r2SCAN gives Mo3PtB3 in Cmcm a resistivity times mean free path along worst axis of 18.0 ×10⁻¹⁶ Ω m².